P63mc ZnS(0001)A [4H polytype] on Pnma ThSe2(001) / r2SCAN+rVV10 with HSE06 band edges / valence offset (film less substrate) -1.76 eV / conduction offset (film less substrate) 0.63 eV
4H SiC(10-10)/tetragonal MgF2(110) interface / r2SCAN+rVV10 with HSE06 band edges / valence offset (film less substrate) 5.86 eV / conduction offset (film less substrate) -0.63 eV
tetragonal CoPt(001) deposited on cubic TiPtGe(100) / r2SCAN+rVV10 / shortest distance across 2.52 Å / interface dipole 0.90 eV
tetragonal ZnSnP2(110)/cubic ZnS(110) interface / r2SCAN+rVV10 (remark: not checked against measurements) / valence offset (film less substrate) 1.04 eV / conduction offset (film less substrate) -0.38 eV
ZrC contact on diamond(111) / r²SCAN / interface energy 3.36 J/m²
NiSi2(111)/Si(111) interface (type A) with interstitial H, areal density 1.95 × 10¹⁴ cm⁻² / r²SCAN (remark: another sort of site lies lower; an idealized interface; this method failed its lab check) / electron barrier 0.44 eV / hole barrier 0.34 eV
BaSi contact on Si(100), with interfacial In / r2SCAN with HSE06 band edges (remark: this method failed its lab check) / electron barrier 0.47 eV / hole barrier 0.65 eV
hexagonal Sm(0001) deposited on trigonal SrSb2O6(11-20) / r2SCAN+rVV10 / shortest distance across 2.15 Å / interface dipole -1.07 eV
CoAl(110) in contact with fluorite-type ThO2(110) / r2SCAN+rVV10 / spacing 2.45 Å
a-Al0.6Nb0.4O1.9 on a 4H-SiC substrate / r2SCAN with hybrid band edges (remark: a learned potential made the glass; this method failed a lab check: barrier for electrons) / electron barrier 0.015 eV
Lu3Si5 on Si(111), with segregated Mo / r²SCAN / interface energy 0.61 J/m²
Al0.9375In0.0625As/Ga0.6875Al0.3125As on GaAs(110) / HSE06 with spin–orbit coupling / electron barrier from the first layer into the second 0.138 eV / hole barrier from the first layer into the second -0.316 eV / theoretical first layer's gap 1.897 eV / theoretical second layer's gap 1.719 eV
cubic Y3Al5O12(100)/cubic CaSe(100) interface / r2SCAN+rVV10 with HSE06 band edges / valence offset (film less substrate) -2.81 eV / conduction offset (film less substrate) 0.59 eV
Si0.5Ge0.5 on Ge(001) with a substitutional N impurity (Ge or Si site) at the interface, areal density 1.55 × 10¹⁴ cm⁻² / r²SCAN (remark: another sort of site lies lower; the alloy is an ordered stand-in) / energy relative to the main interface site (as an interstitial, in the interior of Si0.5Ge0.5) -1.04 eV
C2/c Cu6Sn5(110) on Fm-3m Al(100) / r2SCAN+rVV10 / work of separation 2.11 J/m² / shortest distance across 2.46 Å / contact potential 0.13 eV
substitutional In on the Ge site at the GaAs/Ge(110) interface, areal density 1.46 × 10¹⁴ cm⁻² / HSE06 / segregation energy (from the interior of Ge) -0.18 eV
hexagonal Er(10-10)/TiO2(112) (I4_1/amd) contact / r2SCAN+rVV10 with HSE06 band edges (remark: this method failed a lab check: a barrier's change between two metals on one substrate; 4f levels left out) / electron barrier 0.15 eV / hole barrier 3.45 eV
monolayer PtSSe stacked on monolayer W0.75Mo0.25Te2 / HSE06 with r2SCAN's spin-orbit shift / theoretical lower sheet's gap 1.223 eV / theoretical upper sheet's gap 2.111 eV
amorphous Sc0.9Ga0.1O1.5 on GaN / r2SCAN with hybrid band edges (remark: a learned potential made the glass; this method failed a lab check: barrier for electrons) / electron barrier 1.754 eV
P-3m1 Ca(OH)2(0001) on Fm-3m Pt(111), which rearranged / r2SCAN+rVV10 (remark: this method missed its lab check) / static permittivity of the film's bulk crystal along the normal 4.34 / electronic permittivity of the film's bulk crystal along the normal 2.49
tetragonal BaTiO3(100)/cubic CaS(100) interface / r2SCAN+rVV10 with HSE06 band edges / valence offset (film less substrate) -1.70 eV / conduction offset (film less substrate) -1.82 eV
rhombohedral SrCeN2(10-14)/orthorhombic Sr3GeO(010) interface / r2SCAN+rVV10 with HSE06 band edges / valence offset (film less substrate) -1.37 eV / conduction offset (film less substrate) -0.06 eV
largely disordered Pb on amorphous ZrO2 / r²SCAN (remark: a learned potential made the glass; this method failed its lab check) / effective work function 3.953 eV
ScAl3 on AlN(000-1) / r²SCAN / interface energy 1.87 J/m²